Calculated properties

With r2SCAN, we obtain for praseodymium pentaphosphide (No. 11) a shear modulus of 36.6 GPa, a Young's modulus of 92.3 GPa, a Poisson ratio of 0.26, a density of 3.73 g/cm³, a hydrostatic bulk modulus of 58.9 GPa and a universal anisotropy index of 0.83.